Crystal	Space group	System	Functional	Conduction band minimum below the vacuum level [eV]
BiSbSeTe2	P2/m	sheet, 3 layers	DFT (r2SCAN)	4.47